First-principles data

CH3C(CH3)OH adsorbed on Mo(110) by rev-vdW-DF2 => d_min(C–Mo), adsorbate C to surface Mo 2.27 Å, d_min(O–Mo), adsorbate O to surface Mo 2.27 Å, d(C–C) in the adsorbate 1.52 Å, C–O bond distance in the adsorbate 1.54 Å